formula; symmetry; system; theory; density of electronic states g(E) within roughly 0.2 eV on either side of the Fermi level [states/eV per atom]; mean Fermi speed [10⁵ m/s]
orthorhombic ordered TiGa0.5Al0.5; Cmmm; +0.75% biaxial strain in the (100) plane; LDA; 0.845; 3.176